## high-temperature clinoenstatite (MgSiO$_{3}$) (space group C2/c, no. 15), +2% [001] uniaxial strain, lateral dimensions fixed
DFT-PBE results
calculated minimum direct energy gap: 4.580 eV
lab value: unstrained MgSiO3 (enstatite, Pbca): band gap = 8.8 eV (300 K, normal-incidence specular reflectance)

## ZrMgO$_{3}$ (space group R3c, no. 161)
PBE+U results
calculated minimum direct energy gap: 4.766 eV

## SnSi$_{4}$C$_{5}$ (space group R3m, no. 160), uniaxial strain ε = +1.6% along [0001]
DFT-PBE results
calculated minimum direct energy gap: 2.204 eV

## Al$_{2}$TlCP (space group P4mm, no. 99)
rSCAN results
calculated minimum direct energy gap: 1.012 eV

## BaSrZr2O6 (space group P4/mmm), +0.75% biaxial strain in the (001) plane
rVV10 results
calculated minimum direct energy gap: 3.475 eV

## Hf$_{3}$N$_{2}$O$_{3}$ (space group Cmcm, no. 63), uniaxial strain ε = -1.5% along [100]
DFT-PBEsol results
calculated minimum direct energy gap: 3.388 eV

## HgCd3S4 (space group Pm), at 4.5 GPa
HSE06@PBE results
calculated minimum direct energy gap: 1.775 eV

## GeSi$_{3}$C$_{4}$ (space group P3m1, no. 156)
TASK results
calculated minimum direct energy gap: 4.173 eV